DFT results

Task: estimate the PBEsol (partly with r²SCAN force constants) + T-matrix and Boltzmann transport result for a Zr-for-C substitution in 4H-SiC (4H polytype, C k site, charge state +1, 1 unpaired electron, Zr relaxed off-site, free-carrier scattering neglected, defect concentration 1×10²⁰ cm⁻³) (remark: the same calculation in r2SCAN missed its lab check on dopants that give free carriers; the defect's scattering is probably a little low; leaves out scattering by the defect's spin or reorientation; from a small supercell, whose images affect the defect strongly).
Answer: lattice thermal conductivity perpendicular to the c axis at 300 K 124 W m⁻¹ K⁻¹ and κ_L ∥ c at 300 K 119 W m⁻¹ K⁻¹

Q: What does LAK on r²SCAN geometries give for an In atom (neighbours O at 2.07, 2.10, 2.15 and 2.25 Å; nearest metal Zn at 2.95 Å; 1.9 Å from the defect) with the most spin in its sphere at an O vacancy (charge +1; the missing O was bonded to 2 In, 1 Ga and 1 Zn; nearest metals In at 1.9 Å, Zn at 2.2 Å, Ga at 2.3 Å, In at 2.8 Å and Zn at 3.7 Å) in amorphous oxide with a metal composition of In:Ga:Zn = 2:1:3 (remark: a learned potential made the glass; this form is never the stable one in HSE06)?
A: The N_s↑ − N_s↓ in the atom's PAW sphere is 0.091 electrons, the α minus β p-electron population in the atom's PAW sphere is 0.088 electrons and the d spin density integrated over the atom's PAW sphere is 0.003 electrons.

Q: What does CCSD(T)//ωB97X-D3(BJ) give for gaseous GaMeBr2 (name: dibromo(methyl)gallium)?
A: The vertical IE is 10.47 eV.

Task: estimate the PBE0-D3(BJ)//ωB97X-D3(BJ) result for the gas-phase dissociation Ti(OEt)3 → Ti(OEt)2 + OEt (remark: not checked against measurements; a structure keeps a stray imaginary mode).
Answer: bond dissociation energy (BDE) at 0 K 4.44 eV

Q: What does r²SCAN-D4//ωB97X-D3(BJ) give for the gas-phase dissociative electron attachment e⁻ + ZrCl4(OH2) → ZrCl4⁻ + H2O (remark: not checked against measurements)?
A: The thermochemical threshold at 0 K is -0.91 eV.

Task: estimate the r²SCAN-D4/SMD//B3LYP-D4 result for the aqueous cleavage of the Si-N bond of SiF3-N(SiH3)2 (a cluster model of silicon nitride) by HF2⁻ with NH4⁺ (3 further explicit waters, etchant at 1 mol/L, its parts already together, associative path) (remark: this method missed its lab check; the change with temperature is unreliable; rough, as its top isn't a saddle; ωB97M-V's Si-N barriers are far below those from measured etch rates).
Answer: decadic logarithm of the Eyring–Polanyi rate per bond in s⁻¹ at 80 °C with the pre-formed etchant complex at 1 mol dm⁻³ 7.1

Task: estimate the detailed balance with unit sticking on r²SCAN+rVV10//rev-vdW-DF2 result for Al(CH3)2Cl adsorbed on Al/Co-terminated CoAl(110) (remark: the same calculation in rev-vdW-DF2 missed its lab check on binding energies; some starts fell apart, so it may be short-lived; the slab's lower magnetic state isn't used).
Answer: desorption rate constant at 200 °C, log10(k/s⁻¹) -0.4, desorption rate constant at 300 °C, log10(k/s⁻¹) 2.7 and desorption rate constant at 400 °C, log10(k/s⁻¹) 4.8

Task: estimate the HSE06 on r²SCAN geometries result for a Zn atom (bonded to 3 O at 1.85 to 1.99 Å) in amorphous oxide with a metal composition of In:Ga:Zn = 1:1:2 (sample 2, generated by quenching, no defect introduced) (remark: such values missed their lab check; a learned potential made the glass).
Answer: ⁶⁷Zn NQCC (C_Q) 53.5 MHz

Q: What does rev-vdW-DF2//PBE0-D3(BJ) give for the gas-phase reaction Al(C2H5)Cl2 → Al(C2H5)Cl + Cl (remark: not checked against measurements)?
A: The ΔH_rxn at 298 K is 475.5 kJ/mol.

Q: What does ωB97X-D3(BJ) give for the gas-phase oxidative addition Ir(acac)(cod) + Si2H6 → Ir(SiH3)2(acac)(cod) (acac: acetylacetonate, cod: 1,5-cyclooctadiene)?
A: The Si···Si separation in the product (cleaved bond) is 3.00 Å, the Mayer bond index of the former Si–Si bond in the product is 0.15, the r(Ir–Si) for the bond formed in the product is 2.36 Å and the Hirshfeld charge on Ir in the product is 0.15 e.

Task: estimate the scalar-relativistic r²SCAN result for the Ne–Cr pair (neutral atoms, isolated) (lowest-energy state found, ratio of the interatomic potential to the unscreened nuclear repulsion) (remark: not checked against measurements).
Answer: Coulomb screening function at an internuclear distance of 2.6 Å 8.68e-05 and Coulomb screening function at an internuclear distance of 2.8 Å 4.91e-05

Q: What does r2SCAN give for an O vacancy near the interface of Al2O3 on GaN(0001) (0.8 Å into the amorphous Al2O3 from interface 1, the Ga face, (0001), of GaN against Al2O3, total charge 0, reaction: the O vacancy + H2 → 2 H on its cations) (remark: one path at one site in one model; not checked against measurements)?
A: The initial-state energy on the reaction path, measured from the bare neutral site and isolated H2 is 0.74 eV, the transition-state energy relative to the isolated neutral site and gas-phase H2 is 2.00 eV and the E_FS relative to neutral site + H2(g) is -0.17 eV.